At the DFT (r2SCAN) level, α-copper(II) niobate shows an rms vibrational amplitude of O in the a direction at 298 K of 0.077 Å, an rms vibrational amplitude of O in the b direction at 298 K of 0.081 Å and an O c-axis RMS displacement at 298 K of 0.084 Å.